DFT results

## (101)-oriented alpha-cristobalite SiO2 with 4.9 Q3 Si-OH surface sites per nm², band of the torsion of CH3 bonded to N (3 modes per cell) at the reacting site before the step O-Hf(C5H5)(NMe2)2* → O-HfH(C5H5)(NMe2)* + MeN=CH2 (earlier: HfCp(NMe2)3 binds at O-H and loses NMe2 as HNMe2), slab model with a cell area of 1.6 nm²
r2SCAN+rVV10 results
remark: less sure, as it couples to atoms that were held
share of the named motion in the band: 43 %

## Si(100)-(2×1):H with one H bonded to each Si of every dimer, band of the bend of CH bonded to two C and Hf (mixed with the C-C stretch of CH bonded to two C and Hf; the highest in wavenumber of 6 such; 2 modes per cell) at the reacting site after the step Si-H* + HfCp(NMe2)3 → Si-Hf(C5H5)(NMe2)2* + HNMe2, slab model with a cell area of 1.2 nm²
r2SCAN+rVV10 results
remark: the product may have lower forms
share of the named motion in the band: 46 %